First-principles data

According to r2SCAN+U+rVV10, K2AgMnBr6 [P21/c] has a resistivity–mean free path product along the worst axis of 109 ×10⁻¹⁶ Ω m² and a transport spin polarization P_t of 100 %. At the DFT (r2SCAN) level, rhombohedral ordered Zr0.75Ti0.25N [R-3m, rhombohedral] shows a resistivity–mean free path product along the worst axis of 8.73 ×10⁻¹⁶ Ω m². According to DFT (r2SCAN), BaMgAg2Zn [Imm2] has a resistivity–mean free path product along the worst axis of 19.5 ×10⁻¹⁶ Ω m². At the DFT (r2SCAN) level, trigonal PtPd2Mg3 [P-3m1, trigonal] shows a resistivity–mean free path product along the worst axis of 11.8 ×10⁻¹⁶ Ω m². According to r2SCAN+U, tetragonal AlFeSr2O6 [P4/mmm, tetragonal] has a resistivity–mean free path product along the worst axis of 39.9 ×10⁻¹⁶ Ω m² and a transport spin polarization P_t of 32 %. At the DFT (r2SCAN) level, tetragonal Al4Pt3Y2Si [P-4m2, tetragonal] shows a resistivity–mean free path product along the worst axis of 40.7 ×10⁻¹⁶ Ω m². According to DFT (r2SCAN), orthorhombic Zn5Rh6V [Cmmm, orthorhombic] has a resistivity–mean free path product along the worst axis of 20.3 ×10⁻¹⁶ Ω m². According to DFT (r2SCAN), tetragonal Al4Pd8La [I4/mmm, tetragonal] has a resistivity–mean free path product along the worst axis of 15.0 ×10⁻¹⁶ Ω m². According to DFT (r2SCAN), orthorhombic RhZr [Cmcm, orthorhombic] has a resistivity–mean free path product along the worst axis of 42.2 ×10⁻¹⁶ Ω m². According to DFT (r2SCAN), monoclinic Zn11PtHf [C2/m, monoclinic] has a resistivity–mean free path product along the worst axis of 18.9 ×10⁻¹⁶ Ω m². At the DFT (r2SCAN) level, SrMg2Ga4Al [R-3m] shows a resistivity–mean free path product along the worst axis of 44.6 ×10⁻¹⁶ Ω m². At the DFT (r2SCAN) level, orthorhombic NiFe2Ge2 [Pmma, orthorhombic] shows a resistivity–mean free path product along the worst axis of 23.9 ×10⁻¹⁶ Ω m². According to DFT (r2SCAN), YbNi2Zn3 [P6/mmm] has a resistivity–mean free path product along the worst axis of 15.8 ×10⁻¹⁶ Ω m². At the DFT (r2SCAN) level, orthorhombic Sn3Ag2Y2 [Cmcm, orthorhombic] shows a resistivity–mean free path product along the worst axis of 79.7 ×10⁻¹⁶ Ω m². At the DFT (r2SCAN) level, tetragonal RuMnYC2 [I-4m2, tetragonal] shows a resistivity–mean free path product along the worst axis of 23.4 ×10⁻¹⁶ Ω m² and a transport spin polarization P_t of 9 %. According to DFT (r2SCAN), monoclinic CuZrY [C2/m, monoclinic] has a resistivity–mean free path product along the worst axis of 32.1 ×10⁻¹⁶ Ω m².